Simulation summary

gallium nitride GaN, (V_N + Fe_Ga) complex, charge +3, spin 5/2, about C3v symmetry, nucleus: Ga with 4 N at 1.93 to 1.95 Å, 5.0 Å from the atom with the most spin, mean of 3 alike | PBEsol on HSE06 geometries | ⁶⁹Ga quadrupole coupling constant: -7.73 MHz | N↑ − N↓ in the atom's Voronoi cell: 0.001 electrons